Simulation summary

ScMg₂Zr₄ [Cmmm] was studied in DFT-r2SCAN, where its site moments (Sc) equals 0.29 μB.
Li₄Sc₃NpTe₈ [R3̄m] was studied in r²SCAN+rVV10, where its site moments (Np) equals 3.75 μB.
Within r²SCAN+U, MnHf₄(PO₄)₆ [R3̄] is found to have a site moments (Mn) of 4.41 μB.
IrPd₈ [I4/mmm] was studied in DFT-r2SCAN, where its site moments (Ir) equals 1.32 μB.
Within r²SCAN+U+rVV10, RbV₂Br₆ [C2/m] is found to have a site moments (V) of 2.26 μB.
Within DFT-r2SCAN, CoPt2Cu [Pmmm] is found to have a site moments (Co) of 2.25 μB, a site moments (Pt) of 0.26 μB and a site moments (Cu) of 0.05 μB.
Within DFT-r2SCAN, Sr2NiZn2As3 [P63/mmc] is found to have a site moments (Ni) of 0.23 μB.
CrRhSbO₆ [P4₂nm] was studied in r²SCAN+U, where its site moments (Cr) equals 2.30 μB and its site moments (Rh) equals -0.39 μB.
CsEu₂Cl₆ [P3̄1m] was studied in r²SCAN+rVV10, where its site moments (Eu) equals 6.45 μB.
BaSr4Pd [C2/m] was studied in DFT-r2SCAN, where its site moments (Ba) equals 0.04 μB.
PuSbOS₂ [P2₁/m] was studied in r²SCAN+rVV10, where its site moments (Pu) equals 4.18 μB and its site moments (O) equals -0.04 μB.
ScHf2TaCo8 [R3m] was studied in DFT-r2SCAN, where its site moments (Sc) equals -0.27 μB and its site moments (Ta) equals -0.32 μB.
Rb3CrCl7 [P4/mbm] was studied in r²SCAN+U+rVV10, where its site moments (Cr) equals 2.43 μB.
NbV₂Pd₉ [P4/mmm] was studied in DFT-r2SCAN, where its site moments (V) equals 1.84 μB.
Fe₂NiRh₅ [I4/mmm] was studied in DFT-r2SCAN, where its site moments (Fe) equals 3.34 μB and its site moments (Ni) equals 0.84 μB.
Cs₃Eu₂I₂Br₅ [I4/mmm] was studied in r²SCAN+rVV10, where its site moments (Eu) equals 6.87 μB.
Ca₂YIn₂ [P4/mbm] was studied in DFT-r2SCAN, where its site moments (Y) equals 0.30 μB and its site moments (In) equals -0.03 μB.
MgTi₃Co₄ [R3̄m] was studied in DFT-r2SCAN, where its site moments (Mg) equals -0.07 μB.
Within DFT-r2SCAN, Sc₄CoRu [P4/mmm] is found to have a site moments (Co) of 1.44 μB and a site moments (Ru) of 0.06 μB.
SrAgHg₂F₈ [I4̄m2] was studied in DFT-r2SCAN, where its site moments (Ag) equals 0.58 μB and its site moments (F) equals 0.05 μB.
Rb₅Np₂F₁₂ [P1̄] was studied in r²SCAN+U, where its site moments (Np) equals 3.01 μB.
Within DFT-r2SCAN, KMgNiIO6 [P312] is found to have a site moments (Ni) of 1.64 μB and a site moments (O) of 0.05 μB.
Within DFT-r2SCAN, Y₂FeAl₃ [R3̄m] is found to have a site moments (Fe) of 2.86 μB.
K₂VCl₆ [Pnnm] was studied in r²SCAN+U+rVV10, where its site moments (V) equals 0.97 μB.